Q: What does r²SCAN give for palmierite-type Ba₃Nb₂O₈ (ε_biax = -1% in the (0001) plane)?
A: The strain normal to the (0001) plane is 0.684 %.

Q: What does PBEsol give for CoPt₂Ni₉ in #164 (ε_biax = +1% in the (0001) plane)?
A: The strain normal to the (0001) plane is -0.662 %.

Q: What does r²SCAN give for Pd₈Ga₆SnGe in #146 (ε_biax = +0.5% in the (0001) plane)?
A: The strain normal to the (0001) plane is -0.460 %.

Q: What does HSE06 give for In₃GaAl₃P₇ in #160 (ε_biax = +2% in the (0001) plane)?
A: The strain normal to the (0001) plane is -1.015 %.

Task: estimate the PBEsol result for B₂PAs in #156 (ε_biax = -1.2% in the (0001) plane).
Answer: strain normal to the (0001) plane 0.175 %

Task: estimate the r2SCAN+rVV10 result for GeC in #156 (ε_biax = -1% in the (0001) plane).
Answer: strain normal to the (0001) plane 0.220 %

Task: estimate the r2SCAN+D3(BJ) result for LaF₂I in #166 (ε_biax = +3% in the (0001) plane).
Answer: strain normal to the (0001) plane -1.511 %

Q: What does HSE06 give for K₂MnGeF₆ in #148 (ε_biax = -2% in the (0001) plane)?
A: The strain normal to the (0001) plane is 2.510 %.

Task: estimate the r²SCAN result for MoCo₃Si₄ in #146 (ε_biax = +0.5% in the (0001) plane).
Answer: strain normal to the (0001) plane -0.403 %

Task: estimate the HSE06+D3 result for CS₁₄ in #166 (ε_biax = +3% in the (0001) plane).
Answer: strain normal to the (0001) plane -1.631 %

Q: What does HSE06 give for Ba2BiBr in R-3m (-2% biaxial strain in the (0001) plane)?
A: The strain normal to the (0001) plane is 2.213 %.

Q: What does r2SCAN+rVV10 give for Sn₃Br₄I₂ in #164 (ε_biax = +1% in the (0001) plane)?
A: The strain normal to the (0001) plane is -1.260 %.

Task: estimate the r²SCAN result for La₂PtAs₂ in #194 (ε_biax = -3% in the (0001) plane).
Answer: strain normal to the (0001) plane 3.175 %

Q: What does r²SCAN give for Zr₃O in #182 (ε_biax = +0.5% in the (0001) plane)?
A: The strain normal to the (0001) plane is -0.355 %.

Task: estimate the r²SCAN result for Ti₄InPbN₂ in #187 (ε_biax = -2.4% in the (0001) plane).
Answer: strain normal to the (0001) plane 2.603 %

Task: estimate the HSE06 result for CsAlAsH in #156 (ε_biax = +0.8% in the (0001) plane).
Answer: strain normal to the (0001) plane -0.587 %